crystal & symmetry & method & volume [Å³ per atom] \\
\hline
CrMoN$_{2}$ & P3m1, trigonal & PET-OMat-S (machine-learned potential) & 11.2 \\